Simulation summary

Formula; Symmetry; Case; Functional; Remark; Result
rhombohedral Ge6SiC; R3m; uniaxial strain ε = -0.5% along [0001]; MS-B86bl; -; D(E) averaged from about 0.2 eV below to about 0.2 eV above EF 0.060 states/eV per atom
tetragonal CaHfPt2Sn; I-4m2; -; r²SCAN; -; D(E) averaged from about 0.2 eV below to about 0.2 eV above EF 0.587 states/eV per atom
orthorhombic Ca2Mn4PbGe3; Amm2; -; LDA; -; "D(E) averaged from about 0.2 eV below to about 0.2 eV above EF 0.525 states/eV per atom; spin polarisation near the Fermi level 0.96 %; maximum spin magnetic moment on a single atom 2.039 Bohr magnetons"
hexagonal SrPtP; P-6m2; -; r2SCAN+SOC; -; "D(E) averaged from about 0.2 eV below to about 0.2 eV above EF 0.450 states/eV per atom; average Fermi velocity 6.141 10⁵ m/s"
tetragonal ZnRh2Pt; I4/mmm; -; OFR2; doubtful: the average over energy may be far from the value at the Fermi level itself, and can even change the other way; D(E) averaged from about 0.2 eV below to about 0.2 eV above EF 1.055 states/eV per atom
monoclinic molybdenum diarsenide (MoAs2); C2/m; C2 starting geometry; r²SCAN; -; "D(E) averaged from about 0.2 eV below to about 0.2 eV above EF 0.327 states/eV per atom; Hill-averaged shear modulus GH 95.17 GPa; E_Hill 235.8 GPa; energy relative to the C2/m phase 0.00 meV atom⁻¹; Poisson's ratio νH in the Hill approximation 0.239; aggregate compressional wave velocity VP 5.883 km s⁻¹"
tetragonal Ni5SnSb; P4/mmm; lattice parameters set to Pt5SnSb values; r²SCAN; -; D(E) averaged from about 0.2 eV below to about 0.2 eV above EF 0.751 states/eV per atom
orthorhombic ScMo5; Cmmm; -; PBEsol; -; "D(E) averaged from about 0.2 eV below to about 0.2 eV above EF 0.592 states/eV per atom; Hill-averaged shear modulus GH 98.79 GPa; E_Hill 257.8 GPa; free-carrier plasma energy averaged over all directions 5.863 eV; bulk resistivity × MFP, directional mean 9.309 10⁻¹⁶ Ω m²; Poisson's ratio νH in the Hill approximation 0.304"
cubic HfPtNiZn; F-43m; (111) biaxial strain, ε∥ = +2%, ε⊥ = 0; MS-B86bl; -; "D(E) averaged from about 0.2 eV below to about 0.2 eV above EF 0.562 states/eV per atom; average Fermi velocity 5.213 10⁵ m/s; strain-induced change in total energy 12.78 meV atom⁻¹; average in-plane stress (tensile positive) 6.909 GPa"
cubic BaScO3; Pm-3m; -; HSE06; -; D(E) averaged from about 0.2 eV below to about 0.2 eV above EF 0.704 states/eV per atom
monoclinic YMg2Si2; C2/m; -; PBEsol; -; "D(E) averaged from about 0.2 eV below to about 0.2 eV above EF 0.400 states/eV per atom; free-carrier plasma energy averaged over all directions 4.887 eV; bulk resistivity × MFP, directional mean 14.89 10⁻¹⁶ Ω m²"
orthorhombic Ta2W2CN3; Pmm2; -; HSE12s; -; D(E) averaged from about 0.2 eV below to about 0.2 eV above EF 0.286 states/eV per atom
orthorhombic CaLaPdZn2; Imm2; (100) in-plane biaxial strain of -1.2%; AM05; -; D(E) averaged from about 0.2 eV below to about 0.2 eV above EF 0.675 states/eV per atom
hexagonal SrZnAg; P-6m2; -; r²SCAN; -; "D(E) averaged from about 0.2 eV below to about 0.2 eV above EF 0.558 states/eV per atom; average Fermi velocity 6.482 10⁵ m/s; free-carrier plasma energy averaged over all directions 5.708 eV; ωp (basal plane) 6.164 eV; ħω_p,c 4.664 eV; bulk resistivity × MFP, directional mean 12.81 10⁻¹⁶ Ω m²"
trigonal GaAl2N2P; P3m1; uniaxial strain ε = -1.5% along [11-20]; r2SCAN-L; -; D(E) averaged from about 0.2 eV below to about 0.2 eV above EF 0.065 states/eV per atom
Sc3CoIn2; P4/mmm; -; HISS; -; "D(E) averaged from about 0.2 eV below to about 0.2 eV above EF 0.250 states/eV per atom; spin polarisation near the Fermi level 6.29 %; maximum spin magnetic moment on a single atom 1.823 Bohr magnetons"
tetragonal YIrSi3; I4mm; -; rev-vdW-DF2; -; D(E) averaged from about 0.2 eV below to about 0.2 eV above EF 0.274 states/eV per atom
InSn; P4/mmm; at 3 GPa; PBEsol; -; "D(E) averaged from about 0.2 eV below to about 0.2 eV above EF 0.483 states/eV per atom; average Fermi velocity 12.10 10⁵ m/s"
tetragonal Pd2Cu2InSn; I4mm; -; HISS; -; D(E) averaged from about 0.2 eV below to about 0.2 eV above EF 0.274 states/eV per atom
hexagonal InFeO3; -; external pressure of 3 GPa; LDA (VWN); not the ground state; "D(E) averaged from about 0.2 eV below to about 0.2 eV above EF 0.778 states/eV per atom; spin polarisation near the Fermi level -59.38 %; maximum spin magnetic moment on a single atom 2.395 Bohr magnetons"
tetragonal IrNiCu; I4mm; external pressure of 5 GPa; r²SCAN; -; "D(E) averaged from about 0.2 eV below to about 0.2 eV above EF 1.205 states/eV per atom; average Fermi velocity 2.787 10⁵ m/s"
MgLaRhGe2; I-4m2; -; HSE03; -; D(E) averaged from about 0.2 eV below to about 0.2 eV above EF 0.327 states/eV per atom
tetragonal Ti2TaBi; P4/mmm; -; LDA; -; "D(E) averaged from about 0.2 eV below to about 0.2 eV above EF 0.724 states/eV per atom; average Fermi velocity 3.417 10⁵ m/s"
cubic perovskite BaMoO3; -; uniaxial strain ε = -1% along [001]; LAK; -; "D(E) averaged from about 0.2 eV below to about 0.2 eV above EF 0.419 states/eV per atom; strain-induced change in total energy -0.268 meV atom⁻¹; uniaxial stress (+ tensile, − compressive) -1.378 GPa"
tetragonal NbZn2Ga; P4/mmm; -2.25% [100] uniaxial strain, lateral dimensions fixed; PBEsol; -; "D(E) averaged from about 0.2 eV below to about 0.2 eV above EF 0.210 states/eV per atom; average Fermi velocity 7.556 10⁵ m/s; strain-induced change in total energy 6.102 meV atom⁻¹; uniaxial stress (+ tensile, − compressive) -5.999 GPa"
tetragonal TaWMo3; I4mm; -; HSE06; -; D(E) averaged from about 0.2 eV below to about 0.2 eV above EF 0.279 states/eV per atom
NiAs-type SnCu; P6_3/mmc; strained +4.5% in shear between [0001] and [11-20]; r2SCAN+SOC; -; "D(E) averaged from about 0.2 eV below to about 0.2 eV above EF 0.320 states/eV per atom; average Fermi velocity 11.50 10⁵ m/s; strain-induced change in total energy 6.355 meV atom⁻¹; shearing stress (τ) 2.408 GPa"
NiAs-type scandium monotelluride; P6_3/mmc; -; LDA; -; D(E) averaged from about 0.2 eV below to about 0.2 eV above EF 0.779 states/eV per atom
hexagonal YAu2Ga3; P6/mmm; lattice parameters set to YRh2Ga3 values; PBEsol; -; "D(E) averaged from about 0.2 eV below to about 0.2 eV above EF 0.272 states/eV per atom; free-carrier plasma energy averaged over all directions 5.847 eV; ωp (basal plane) 5.998 eV; ħω_p,c 5.532 eV; bulk resistivity × MFP, directional mean 13.62 10⁻¹⁶ Ω m²; ρλ figure of merit for basal-plane transport 12.56 10⁻¹⁶ Ω m²"
W2V2CN3; Pm; -; HSE06; -; D(E) averaged from about 0.2 eV below to about 0.2 eV above EF 0.205 states/eV per atom
Be5Ti; P6/mmm; on the lattice of Be5Hf; WC; -; D(E) averaged from about 0.2 eV below to about 0.2 eV above EF 0.343 states/eV per atom
In3P2As; P-3m1; +1% uniaxial strain along [0001]; r2SCAN+D3(BJ); -; D(E) averaged from about 0.2 eV below to about 0.2 eV above EF 0.450 states/eV per atom